{"formula": "F in bcc Mo (at the Σ7 (321)[1̄11] STGB)", "case": "interstitial site, solute coverage 1.08 atoms/nm²", "xc": "r2SCAN", "shortest F–Mo interatomic distance [Å]": 2.15, "Bader charge of the F solute [e]": -0.82, "grain boundary expansion relative to the clean boundary, measured along the boundary normal [Å]": 0.09}